Simulation summary

According to PBEsol, polar orthorhombic (Pca21) HfO2 with Be on 3.12% of the cation sites and compensating vacancies on 1.56% of the O sites ((001) film at -2% biaxial strain, one quasi-random Hf31BeO63 cell, lowest unconstrained path found for polarization reversal in 32 formula units) (remark: not checked against measurements; the path passes a structure below both polar states) has a transition-state energy for polarization switching, relative to the initial polar state of 36.2 meV per formula unit. At the r²SCAN+rVV10 level, polar orthorhombic Hf0.5Zr0.5O2 (space group 29) with cation-site Sc at 12.5% and compensating O vacancies on 3.12% of the O sublattice (film orientation (001), biaxial strain -2%, one Hf14Zr14Sc4O62 SQS, switching path: uniform, via tetragonal) (remark: not checked against measurements; the polar phase is strongly distorted) shows a transition-state energy for polarization switching, relative to the initial polar state of 23.8 meV per formula unit, an end-point energy difference of the switching path (final minus initial) at fixed dopant arrangement of 11.2 meV per formula unit and a Ps = ΔP/2 along the c axis of 44.0 μC/cm2. According to r²SCAN+rVV10, N-doped Pca2₁ HfO2 with N substituting on 3.12% of the anion sublattice and compensating O vacancies on 1.56% of O sites ((001) film, 0% biaxial strain, Hf32O61N2 supercell, uniform switching with polar and spacer layers exchanging roles) (remark: not checked against measurements) has a transition-state energy for polarization switching, relative to the initial polar state of 75.8 meV per formula unit, an end-point energy difference of the switching path (final minus initial) at fixed dopant arrangement of 31.8 meV per formula unit and a Ps = ΔP/2 along the c axis of 52.0 μC/cm2. At the r²SCAN+rVV10 level, polar orthorhombic HfO2 (space group 29) with cation-site La at 6.25% and compensating O vacancies on 1.56% of the O sublattice (film orientation (001), biaxial strain +2%, one Hf30La2O63 SQS, switching path: uniform, via tetragonal) (remark: not checked against measurements; the tetragonal structure is no minimum here, so the path may pass by others) shows a transition-state energy for polarization switching, relative to the initial polar state of 64.0 meV per formula unit, an end-point energy difference of the switching path (final minus initial) at fixed dopant arrangement of 41.5 meV per formula unit and a Ps = ΔP/2 along the c axis of 40.3 μC/cm2. According to HSE06 on r²SCAN+rVV10 geometries, polar orthorhombic HfO2 (space group 29) with cation-site Ca at 6.25% and compensating O vacancies on 3.12% of the O sublattice ((111) layer under equibiaxial strain of +2%, one Hf30Ca2O62 special quasi-random cell, domain-wall-free switching with interchange of spacer and polar sublayers) (remark: not checked against measurements) has a transition-state energy for polarization switching, relative to the initial polar state of 42.9 meV per formula unit. At the LDA level, Gd-doped wurtzite GaN with Gd on 33.3% of cation sites ((0001) film, εxx = εyy = +1%, single SQS cell (Ga32Gd16N48), lowest unconstrained switching pathway found, 48 f.u. switched) (remark: not checked against measurements) shows a transition-state energy for polarization switching, relative to the initial polar state of 52.1 meV per formula unit. At the r2SCAN level, Cd-doped wurtzite ZnO with Cd on 25% of cation sites ((0001) film, εxx = εyy = 0%, single SQS cell (Zn36Cd12O48), lowest unconstrained switching pathway found, 48 f.u. switched) (remark: not checked against measurements) shows a transition-state energy for polarization switching, relative to the initial polar state of 54.3 meV per formula unit. At the PBEsol level, wurtzite AlN co-doped with B (4.17% of cation sites) and Lu (4.17% of cation sites) (zero pressure, single Al44B2Lu2N48 SQS realization, uniform (no nucleation or domain walls) switching through the layered hexagonal structure) (remark: not checked against measurements) shows a transition-state energy for polarization switching, relative to the initial polar state of 218.7 meV per formula unit, an end-point energy difference of the switching path (final minus initial) at fixed dopant arrangement of -1.6 meV per formula unit and a Ps = ΔP/2 along the c axis of 133.5 μC/cm2. According to PBEsol, polar orthorhombic Hf0.25Zr0.75O2 (space group 29) with cation-site Mg at 6.25% and compensating O vacancies on 3.12% of the O sublattice (cell relaxed to zero stress, single Zr23Hf7Mg2O62 SQS, all units switched together via the tetragonal structure) (remark: not checked against measurements) has a transition-state energy for polarization switching, relative to the initial polar state of 23.3 meV per formula unit, an end-point energy difference of the switching path (final minus initial) at fixed dopant arrangement of 5.1 meV per formula unit and a Ps = ΔP/2 along the c axis of 46.0 μC/cm2. At the r²SCAN+rVV10 level, Pca2₁ HfO2 with Al on 12.5% and Mo on 6.25% of the cation sites (stress-free cell, one SQS of composition Hf26Al4Mo2O64, uniform +P to -P reversal, polar ↔ spacer layers) (remark: not checked against measurements) shows a transition-state energy for polarization switching, relative to the initial polar state of 16.6 meV per formula unit, an end-point energy difference of the switching path (final minus initial) at fixed dopant arrangement of -20.3 meV per formula unit and a Ps = ΔP/2 along the c axis of 34.5 μC/cm2. At the r²SCAN+rVV10 level, wurtzite Al0.67Sc0.33N co-doped with Ca (4.17% of cation sites) and Ti (4.17% of cation sites) (fully relaxed, one Al28Sc16Ti2Ca2N48 SQS, lowest unconstrained polarization switching pathway found for 48 f.u.) (remark: not checked against measurements; its saddle is one of uniform reversal) shows a transition-state energy for polarization switching, relative to the initial polar state of 54.2 meV per formula unit. At the HSE06 on r²SCAN+rVV10 geometries level, wurtzite GaN co-doped with Li (2.08% of cation sites) and Si (4.17% of cation sites) (fully relaxed, one Ga45Si2LiN48 SQS, lowest unconstrained polarization switching pathway found for 48 f.u.) (remark: not checked against measurements) shows a transition-state energy for polarization switching, relative to the initial polar state of 106.6 meV per formula unit. At the PBEsol level, polar orthorhombic (Pca21) HfO2 with Sc on 6.25% of the cation sites and compensating vacancies on 1.56% of the O sites ((001) film at -2% biaxial strain, one quasi-random Hf30Sc2O63 cell, uniform polarization reversal through the tetragonal structure) (remark: not checked against measurements) shows a transition-state energy for polarization switching, relative to the initial polar state of 62.0 meV per formula unit, an end-point energy difference of the switching path (final minus initial) at fixed dopant arrangement of 5.9 meV per formula unit and a Ps = ΔP/2 along the c axis of 56.3 μC/cm2. According to LDA, polar orthorhombic ZrO2 (space group 29) with cation-site La at 6.25% and compensating O vacancies on 1.56% of the O sublattice ((001) film, εxx = εyy = 0%, single SQS cell (Zr30La2O63), lowest unconstrained switching pathway found, 32 f.u. switched) (remark: not checked against measurements) has a transition-state energy for polarization switching, relative to the initial polar state of 19.2 meV per formula unit. At the r2SCAN level, polar orthorhombic (Pca21) HfO2 with Sc on 6.25% of the cation sites and W on 3.12% of the cation sites (stress-free, one quasi-random Hf29Sc2WO64 cell, lowest unconstrained path found for polarization reversal in 32 formula units) (remark: not checked against measurements) shows a transition-state energy for polarization switching, relative to the initial polar state of 62.6 meV per formula unit. At the r2SCAN level, wurtzite GaN co-doped with Mg (16.7% of cation sites) and Zr (16.7% of cation sites) ((0001) film, εxx = εyy = 0%, single SQS cell (Ga32Mg8Zr8N48), lowest unconstrained switching pathway found, 48 f.u. switched) (remark: not checked against measurements) shows a transition-state energy for polarization switching, relative to the initial polar state of 86.0 meV per formula unit.